Calculated properties

Within r2SCAN+D3(BJ)-ATM, C10H10Cl2CdN6O2 (P-1) (remark: doubtful) is found to have a hole mass (harmonic mean over directions) of 2.227 m_e.

Within PBEsol, Ta₃CrW₂C₃ (P3m1, no. 156) (in the Ta₃NbW₂C₃ lattice) is found to have a density of states within about 0.2 eV of the Fermi level of 0.431 states/eV per atom, a shear modulus (Hill average) of 129.4 GPa, a Young's modulus (Hill average) of 324.2 GPa, an elastic constant C11 of 432.4 GPa, an elastic constant C12 of 123.3 GPa and an elastic constant C13 of 118.8 GPa.

Zr₂AgAuCd₄ (Amm2, no. 38) was studied in HSE06, where its volume equals 20.5 Å³/atom.

Within r2SCAN+D3(BJ), C₁₀H₈I₂N₂Pt (C2/c, no. 15) (at 0.5 GPa) (remark: doubtful) is found to have a mean electron effective mass of 2.68 m_e.

Within HSE06, titanium orthosilicate (TiSiO₄) (I4₁/a, no. 88) (uniaxial strain ε = +1.5% along [110]) is found to have a calculated smallest direct gap of 4.138 eV.

In₆WO₁₂ (R3̄, no. 148) (sheared by +5.4% between the [11̄00] and [0001] axes) was studied in r2SCAN, where its mean electron effective mass equals 0.27 m_e.

K₃Ag₃SbAs (R3m, no. 160) (at 4.5 GPa) was studied in evGW0@PBEsol, where its onset of strong absorption (10 per μm) equals 2.040 eV, its reflectance at 589 nm equals 36.08 %, its refractive index at 589 nm equals 3.918, its extinction coefficient at 589 nm equals 0.573, its refractive index at 193 nm equals 1.123 and its extinction coefficient at 193 nm equals 1.423.

CsVBr₆ (F4̄3m, no. 216) was studied in optPBE-vdW, where its formation energy equals -1.25 eV/atom.

Within HSE06+D3, C₃₈H₅₂N₂Se₂ (P1̄, no. 2) is found to have a calculated band gap of 2.37 eV.

Within DSH, Pb₄Cd₂O₄BrCl₃ (P1, no. 1) (-0.75% (010) biaxial strain) is found to have a calculated smallest direct gap of 4.271 eV.

Within r2SCAN, Pb₃MgS₄ (Cmmm, no. 65) is found to have a hole mass (harmonic mean over directions) of 0.134 m_e and a median energy of the optical transitions of 3.773 eV.

Au2HgSiSe3Te (Cm) (on the lattice of Ag2HgSiSe3Te) was studied in PBEsol, where its mean distance to the nearest neighbour equals 2.451 Å and its mean distance from the Au site to its 4 nearest neighbours equals 2.666 Å.